An O atom (bonded to 3 In and 1 Ga; 2.89 Å from the defect) at an O vacancy holding one H (charge +1; as H on metal; the missing O was bonded to 1 In and 3 Ga; nearest metals Ga at 2.0 Å, Ga at 2.3 Å, Ga at 2.4 Å, In at 2.5 Å and Ga at 3.7 Å) in amorphous InGaZnO4 was studied in HSE06 on r2SCAN geometries (remark: such values missed their lab check; a learned potential made the glass; the sign means little, as η is near 1), where its NQCC C_Q for ¹⁷O equals 2.83 MHz.